Computed values

- Ba2SrS3 (space group No. 164): PBEsol+D3(BJ) lowest optical phonon at the zone centre (negative if imaginary) 74.97 cm⁻¹
- NaLaZr2O6 (space group No. 146): DFT (PBEsol) volume 13.4 Å³/atom
- Mn2AgAl3 (space group No. 123), uniaxially strained by -3% along [001]: DFT (PBEsol) net magnetic moment 0.65 μB/atom
- LiNbCoAl (space group No. 131): r2SCAN meta-GGA volume 13.4 Å³/atom
- C4H6N2S2Sn (space group Pmmn), at 2 GPa: r2SCAN+rVV10+SOC mean electron effective mass 0.91 m_e
- WSn2S4Se2 (space group No. 156), at the lattice parameters of WV2S4Se2: DFT-LDA computed band gap 0.00 eV
- C3H3N7S3 (space group P-1), at 1.5 GPa: HSE06+D3 lattice constant a 5.042 Å, lattice constant b 9.112 Å, lattice constant c 9.867 Å, density 1.899 g/cm³, mean distance to the nearest neighbour 1.291 Å, shortest distance from H to its first shell of neighbours 1.030 Å
- Sr2PdLiAs2 (space group No. 187), uniaxially strained by +0.5% along [010]: r2SCAN meta-GGA volume 23.7 Å³/atom
- ZrCd2 (space group I41/amd): PET-OMAD-S (machine-learned potential) volume 20.6 Å³/atom
- CF4 (space group No. 43): HSE06+D3 computed band gap 11.65 eV
- Ca2NiSi3 (space group P-62m): r2SCAN meta-GGA density of states within about 0.4 eV of the Fermi level 0.320 states/eV per atom
- CrVO4 (space group No. 65): rSCAN computed band gap 0.00 eV; vs lab value: CrVO4 (phase II): band gap = 2.6 eV